## Mg₈Rh₄B (Fd3̄m, cubic)
r2SCAN results
mean Bader charge on magnesium atoms: 1.49 e
mean Bader charge on rhodium atoms: -2.99 e
mean Bader charge on boron atoms: 0.06 e

## PbUO₄ (C2/c, monoclinic)
r2SCAN results
mean Bader charge on lead atoms: 1.46 e
mean Bader charge on uranium atoms: 3.02 e
mean Bader charge on oxygen atoms: -1.12 e